Simulation summary

compound & system & theory & remark & excess specific resistance relative to the clean boundary [fΩ m²] & AR [fΩ m²] & mean electron reflectivity [%] & specific Landauer conductance (per unit area) [×10¹⁵ S/m²] \\
\hline
Mn solutes at the symmetric Σ11 (113)[1$\bar{1}$0] tilt boundary in fcc Cu & Cu-site substitution, solute areal density 1.18 nm⁻² & PBEsol + Landauer transport & the same calculation in r2SCAN missed its lab check on pure metals' clean boundaries; what a magnetic solute adds depends strongly on the functional; may not be converged & 0.0527 & 0.118 & 11.8 & 1.002 \\
Ti solute at the (11$\bar{2}$2)[1$\bar{1}$00] STGB in hcp Ru & Ru-site substitution, solute areal density 1.06 nm⁻² & LAK + Landauer transport & the same calculation in r2SCAN missed its lab check on pure metals' clean boundaries; may not be converged & 0.071 & 0.465 & 43.9 & 0.9451 \\